SrCu3Al5 [Cmcm] / r2SCAN / total magnetic moment per atom: 0.00 μB per atom
cubic SrSnO3 [Pm-3m] / HSE06 / total magnetic moment per atom: 0.00 μB per atom